{"formula": "gaseous PF5⁻", "case": "doublet, anion of: phosphorus pentafluoride", "xc": "ωB97X-D3(BJ)", "Hirshfeld partial charge on phosphorus [e]": 0.25, "algebraically smallest Hirshfeld charge of an individual fluorine atom [e]": -0.26, "highest q_Hirshfeld among the F atoms [e]": -0.21, "spin population (Hirshfeld) of the phosphorus atom": 0.61, "least positive Hirshfeld spin population of any fluorine atom": 0.00, "max. Hirshfeld spin on any one F atom": 0.10}
{"formula": "a-InGaZnO (In:Ga:Zn = 4:2:3)", "case": "O atom (bonded to 1 In, 1 Ga and 1 Zn; 3.87 Å from the defect) at an O vacancy holding one H (charge +1; as H on metal; the missing O was bonded to 2 In and 2 Zn; nearest metals Zn at 1.8 Å, Zn at 1.9 Å, In at 2.0 Å, In at 2.6 Å and In at 3.7 Å)", "xc": "r²SCAN", "remark": "such values missed their lab check; a learned potential made the glass; the sign means little, as η is near 1", "¹⁷O quadrupolar coupling constant C_Q [MHz]": -4.23, "asymmetry parameter of the nuclear quadrupole interaction": 0.91}
{"formula": "clean Mo(110) surface", "case": "surface Mo atom (bonded to H and 10 Mo; level with the adsorbate-free surface's top heavy atom; one of 2 alike) beside reacted PhSH (split into C6H5S (on Mo) and H (on Mo)), coverage 0.89 per nm²", "xc": "RPBE ΔSCF on r2SCAN+rVV10 geometries", "remark": "its lab check passed, but had no case like this; other products may be lower", "EB(Mo 3d5/2) (EF = 0, calibrated to one experimental line) [eV]": 227.73, "binding energy offset of the molybdenum 3d5/2 photoemission peak from the substrate's own peak [eV]": -0.17}
{"formula": "gaseous AsF2Cl⁻", "case": "doublet, anion of: chlorodifluoroarsine", "xc": "ωB97X-D3(BJ)", "max. Hirshfeld spin on any one F atom": 0.07, "spin population (Hirshfeld) of the chlorine atom": 0.05}
{"formula": "reaction Co(cyclo[CCHCHCHCH])(Cp)* → Co(Cp)* + cyclo[CCHCHCHCH]* on Co(0001)", "xc": "RPBE//rev-vdW-DF2", "remark": "the saddle has no imaginary mode on a rigid slab", "ETS − EIS, with the adsorbed reactant as initial state [eV]": 0.68}
{"formula": "gas-phase DI channel e⁻ + SnF2Cl2 → 2e⁻ + SnFCl2⁺ + F", "xc": "ωB97M-V//ωB97X-D3(BJ)", "remark": "not checked against measurements", "thermodynamic energy threshold E_thr at 0 K [eV]": 13.63}
{"formula": "amorphous SiO2 with 4.1 OH/nm²", "case": "reaction OH* + triazole → C2H2N3* + H2O (triazole = 1,2,4-triazole), 1.45 nm² cell", "xc": "HSE06-D3(BJ)//r2SCAN+rVV10", "remark": "r2SCAN+rVV10 missed its lab check on barriers; one patch of a glass that a learned potential made; the slab has a lower form", "energy barrier with respect to the adsorbed state [eV]": 1.40, "saddle-point energy relative to the isolated reactants [eV]": 0.16}
{"formula": "polar o-HfO2 co-doped on the cation sublattice with Si (3.12%) and Ti (3.12%)", "case": "stress-free, one quasi-random Hf30SiTiO64 cell, single domain, axis 1 the long one and 3 along the polarization as counted from fluorite", "xc": "HSE", "remark": "not checked against measurements", "elastic stiffness coefficient c11 (Voigt notation) [GPa]": 273, "elastic stiffness coefficient c22 (Voigt notation) [GPa]": 394, "elastic stiffness coefficient c33 (Voigt notation) [GPa]": 389, "elastic stiffness coefficient c23 (Voigt notation) [GPa]": 126, "elastic stiffness coefficient c13 (Voigt notation) [GPa]": 66, "elastic stiffness coefficient c12 (Voigt notation) [GPa]": 106}
{"formula": "4H-SiC", "sg": "P63mc", "case": "vacancy of Si next to interstitial F, 4H polytype, charge -2, spin 1/2, on the quasi-cubic site of Si, about Cs symmetry, nucleus: Si with 4 C at 1.82 to 1.90 Å, 1.82 Å from the atom with the most spin, mean of 2 alike", "xc": "HSE", "atomic spin population (Voronoi partitioning) [electrons]": 0.005, "integrated s spin density inside the atomic PAW sphere [electrons]": -0.004, "p contribution to the site's PAW-sphere spin magnetisation [electrons]": -0.009, "d contribution to the site's PAW-sphere spin magnetisation [electrons]": 0.010}
{"formula": "bare Ru(0001)", "case": "C atom (in C9H15Pt; bonded to 3 H and Pt; one of 3 alike) of the adsorbed product of the step Pt(MeCp)Me3 → C9H15Pt* + H* (Pt(MeCp)Me3 dissociates at a C-H bond of the ring's methyl), coverage 0.99 per nm²", "xc": "r2SCAN ΔSCF on r2SCAN+rVV10 geometries", "remark": "not checked against measurements; the product may have lower forms; a charge-transfer final state, so the main line may lie higher", "ΔEB(C 1s) relative to C bound to 3 H and Pt in Pt(MeCp)Me3 vapor, vacuum-referenced by adding the adsorbate-free surface's work function [eV]": 0.21, "final-state (screening) part of the C 1s shift (relative to C bonded to 3 H and Pt in gaseous Pt(MeCp)Me3, after adding the adsorbate-free surface's work function) [eV]": -2.00}
{"formula": "Pca2₁ ZrO2:N (3.12% anion-site substitution, 1.56% of O sites vacant for charge compensation)", "case": "(111) film at 0% biaxial strain, Zr32O61N2 cell", "xc": "r2SCAN+rVV10", "effective CN of Zr": 6.7, "mean bond length around Zr [Å]": 2.147, "effective CN of O": 3.4, "mean bond length around O [Å]": 2.146, "effective CN of N": 3.8, "mean bond length around N [Å]": 2.138}
{"formula": "dissociation of an isolated SiHCl2I molecule into SiHClI and Cl⁻ upon capture of a free electron", "xc": "PBE0-D3(BJ)//ωB97X-D3(BJ)", "remark": "not checked against measurements", "thermodynamic energy threshold E_thr at 0 K [eV]": 0.96}
{"formula": "amorphous InGaZnO4 generated with a cooling rate of 3 K/ps", "case": "O atom (bonded to 1 In and 2 Ga; 3.25 Å from the defect) at an O vacancy (charge 0; the missing O was bonded to 2 In and 1 Zn; nearest metals Zn at 1.6 Å, In at 1.9 Å, In at 1.9 Å, Ga at 3.3 Å and Zn at 3.6 Å)", "xc": "LAK on r2SCAN geometries", "remark": "such values missed their lab check; a learned potential made the glass", "¹⁷O quadrupolar coupling constant C_Q [MHz]": 4.72}
{"formula": "hydroxylated monoclinic HfO2(001) surface (7.6 bridging OH/nm²)", "case": "N atom (in C6H18HfN3; bonded to 2 C and Hf, and to Hf of the surface) of the adsorbed product of the step O-H* + Hf(NMe2)4 → O-Hf(NMe2)3* + HNMe2, coverage 0.95 per nm²", "xc": "r2SCAN on r2SCAN+rVV10 geometries", "remark": "the product may have lower forms", "initial-state Bader charge of N (no core hole) [e]": -1.29, "Bader charge of N with the core hole (hole charge included) [e]": -1.21, "change in adsorbate Bader electron population from the ground state to the core-hole state (overestimates electron transfer)": 0.20}
{"formula": "TS(Co(CO)3 + Si2H6 → Co(SiH3)2(CO)3, gas-phase oxidative addition)", "case": "doublet path", "xc": "ωB97X-D3(BJ)", "unsigned imaginary frequency νi [1/cm]": 230, "length of the extra cobalt-hydrogen bond connecting the two reaction partners [Å]": 1.98, "order of the additional cobalt-hydrogen bond between the two reacting species from Mayer analysis": 0.17, "Hirshfeld group charge Q of the atoms originating from the first reactant [e]": -0.03, "sum of atomic spin populations over the first reactant": 0.88}
{"formula": "Ti5Si3", "sg": "P63/mcm", "case": "substitutional Ta impurity at the Si site", "xc": "RPBE on r2SCAN geometries", "remark": "not checked against measurements", "E_sol(Ta), μ_Ta = E_bulk(Ta), μ_Si = E_bulk(Si) [eV]": 3.46}
{"formula": "a 5-atom W cluster on Cu(111)", "case": "unreacted with the surface", "xc": "RPBE", "remark": "the same calculation in r2SCAN+rVV10 missed its lab check", "energy of the heaped or upright form less the flat-lying form [eV]": -0.85}
{"formula": "bond scission of adsorbed Co(CO)(NO) that gives Co(NO)* and CO* on the Si-terminated (111) surface of CoSi2", "xc": "optB88-vdW//rev-vdW-DF2", "remark": "this method puts whole depositions too far uphill", "reaction energy at infinite separation of the adsorbed species [eV]": -0.56}
{"formula": "wurtzite GaN", "sg": "P63mc", "case": "Li on Ga's site, charge +1, spin 3/2, about Cs symmetry", "xc": "HSE", "remark": "a lower, rearranged state exists; the ground state is unsure", "integrated spin density summed over all Ga sites [electrons]": -0.07, "integrated spin density summed over all Li sites [electrons]": 0.11, "integrated spin density summed over all N sites [electrons]": 2.96}
{"formula": "amorphous In-Ga-Zn oxide (In:Ga:Zn = 5:1:3)", "case": "In atom (with a share of the trapped electrons; neighbours O at 2.15, 2.16, 2.35 and 2.35 Å; nearest metal Zn at 2.96 Å; 1.63 Å from the defect) at an O vacancy holding one H (charge -1; as H on metal; the missing O was bonded to 1 Ga and 2 Zn; nearest metals In at 1.6 Å, In at 1.8 Å, Zn at 1.9 Å, Zn at 3.5 Å and In at 3.6 Å)", "xc": "r2SCAN ΔSCF", "remark": "not checked against measurements; a learned potential made the glass; it may ionize in a larger cell; metals trap two of the electrons, and in HSE06 such forms are almost never as stable as charge +1; without the cell's charged background, about 0.2 eV higher per unit of positive charge", "In 3d BE shift vs. mean In BE of the defect-free film [eV]": -0.41}
{"formula": "a-InZnO (In:Zn = 1:3)", "case": "In atom (bonded to 6 O; 3.39 Å from the defect) at an O vacancy holding two H (charge 0; as two H on metals; the missing O was bonded to 1 In and 3 Zn; nearest metals Zn at 2.1 Å, Zn at 2.1 Å, Zn at 2.3 Å, In at 2.3 Å and Zn at 3.2 Å)", "xc": "LAK on r2SCAN geometries", "remark": "such values missed their lab check, which had only other elements; a learned potential made the glass", "¹¹⁵In quadrupolar coupling constant C_Q [MHz]": 114}
{"formula": "interstitial H in amorphous Ga-Zn oxide (Ga:Zn = 1:1)", "case": "162-atom sample no. 2, Fermi level at the conduction band minimum, against ½H2", "xc": "HISS", "remark": "a learned potential made the glass; not checked against measurements", "ΔEf(q = -1) at the lowest-energy site, with q = -1 limited to the hydride [eV]": -0.65}
{"formula": "t-ZrO2:Ga (P42/nmc) with 6.25% Ga on the cation sublattice and 1.56% charge-compensating V_O on the O sublattice", "case": "clamped to the polar phase's (001) plane at +1% biaxial strain, in its own lowest orientation, one quasi-random Zr30Ga2O63 cell", "xc": "r2SCAN+rVV10", "remark": "the tetragonal cell is distorted, and is tetragonal only on average", "mass density [g/cm³]": 5.896, "effective phonon frequency of the polar modes [1/cm]": 224}
{"formula": "SiH3 adsorbed on Ir(111)-(2×2)-O with 0.25 ML O in fcc hollows", "case": "coverage 0.98 per nm², intact", "xc": "RPBE", "remark": "at best metastable, as a reacted form is lower in r2SCAN+rVV10", "shortest Si_ads–Ir_surf bond distance [Å]": 2.44}